Formula & Space group & System & observed & Method & Result \\
\hline
BeO7W2 & R3 & - & - & DFT (r2SCAN) & mean atomic volume 16.8 Å^3/atom \\
F2MnO & P6/mmm & - & - & r²SCAN+U & mean atomic volume 14.3 Å^3/atom \\
PtSiZr4 & P4/nbm & - & - & DFT (r2SCAN) & E_form -0.75 eV atom⁻¹ \\
AgC2Na & P4/mmm & - & - & r²SCAN+rVV10 & magnetic moment per atom 0.00 μB/atom \\
Co2HHfMn & Immm & - & - & DFT (r2SCAN) & calculated electronic band gap 0.00 eV \\
VSbO4 & I41md & - & - & G0W0 from HSE06 & minimum direct quasiparticle gap within a single spin channel (G_0W_0, HSE06 starting point) 2.70 eV; splitting between majority- and minority-spin conduction band edges in HSE06-based G0W0 0.27 eV; bandgap from single-shot GW on top of HSE06 2.08 eV; splitting between majority- and minority-spin valence band edges in HSE06-based G0W0 2.20 eV \\
InKMgSb2 & P2/m & - & - & HSEsol & mean atomic volume 32.3 Å^3/atom \\
PtScSi & P-62m & compare: structure & - & PBEsol against the same structure & PBEsol total energy minus that of the lower structure in the attempt's report 37 meV atom⁻¹ \\
Cl7Cs3Sn2 & Fmm2 & - & - & r²SCAN+rVV10 & calculated electronic band gap 2.09 eV \\
In11P25Sn7Zn7 & P1 & - & - & HSE06, on r²SCAN's cells & volume deformation potential a_V of the HSE06 gap -5.65 eV; pressure coefficient of the HSE06 band gap 79.5 meV per GPa \\
bismuth oxide (Bi2O3) & P2_13 & - & Bi2O3 (β (tetragonal)): Young's modulus 90 GPa (490 nm film on fused quartz, (021) oriented, nanoindentation) & r²SCAN+rVV10 & elastic shear modulus 24 GPa; Young's modulus (Y) 60 GPa \\
NaTlPdF6 & P-31c & - & - & DFT (r2SCAN) & E_form -2.03 eV atom⁻¹ \\
Ge2Pt2Y & Fmmm & ISPIN = 1 & - & DFT (r2SCAN) & E_form -0.89 eV atom⁻¹ \\
lithium aluminum disulfide (LiAlS2) & Pmc2_1 & - & - & r²SCANh & calculated smallest valence-to-conduction band separation at the same k-point 4.54 eV; mass per unit volume 2.07 g/cm3; E_hull (compound itself excluded from the hull) 12 meV atom⁻¹ \\
Ba3FeTe5 & P-62m & - & - & r²SCAN+rVV10 & magnetic moment per atom 0.00 μB/atom \\
sodium tetrathiostannate (Na4SnS4) & P-42_1c & - & Na4SnS4 (tetragonal, second modification): band gap 3.25 eV & r²SCANh & calculated electronic band gap 3.28 eV \\